According to r2SCAN meta-GGA, Ca$_{3}$Au$_{3}$Ga$_{8}$ [C2/m, monoclinic] has an energy of formation of -0.54 eV per atom. At the r2SCAN meta-GGA level, Rh$_{2}$Cu$_{5}$ [C2/c, monoclinic] shows a nearest neighbours (Cu–Cu) of 2.49 Å and a nearest neighbours (Rh–Cu) of 2.55 Å.